First-principles data

Rh5Zn4Si (P4/mmm) was studied in rev-vdW-DF2 (remark: doubtful: it includes the strain energy of another functional's geometry), where its formation enthalpy equals -0.46 eV per atom.